Calculated properties

Compound	Symmetry	Theory	Remark	Atomic volume [Å³/atom]
hexagonal Mn2CO	P-6m2	PBEsol+U	doubtful	10.5
tetragonal Ba3ZrTi2O9	P4mm	rigid-ion Morse (force field)	doubtful	13.5
FePd	R-3m	EAM (force field)	-	13.3
tetragonal NaAuO	P4/mmm	WC	-	15.3